When orthorhombic MnRuSi$_2$ (space group Pmma, orthorhombic) is calculated with r²SCAN, the resistivity times mean free path along worst axis is 18.6 ×10⁻¹⁶ Ω m² and the spin polarisation of current is -4 %.